First-principles data

Crystal; Case; Theory; CBM depth below vacuum [eV]
Al2PN; 2D sheet; GGA-PBEsol; 3.8